Computed values

GGA-PBEsol predicts that Fe<sub>2</sub>Pt<sub>2</sub>Ni<sub>3</sub> (#65) (-0.5% uniaxial strain along [100]) has an a-axis length of 3.823 Å, a unit-cell edge length b of 17.23 Å, a unit-cell edge length c of 2.595 Å, a mass density of 13.17 g/cm^3, a mean distance to the closest neighbouring atom of 2.426 Å and a shortest center-to-vertex distance in the Pt coordination polyhedron of 2.526 Å.